Calculated properties

Within PBEsol, Pd replacing Si in fluorite-type cobalt disilicide in Fm-3m (1 out of 32) (remark: doubtful) is found to have a substitution energy of 1.5 eV. Within TM, Cl substituting for Te in 2H-WTe2 in P63/mmc (1 in 16) (remark: doubtful: it includes the strain energy of another functional's geometry) is found to have a substitution energy of 0.1 eV. Within r2SCAN, Rh replacing Ga in beta-CoGa (1 out of 16) is found to have a substitution energy of 1.3 eV. As replacing Sn in SnSb2Te4 in R-3m (1 out of 4) was studied in r2SCAN (remark: doubtful: it includes the strain energy of another functional's geometry), where its substitution energy equals 1.5 eV.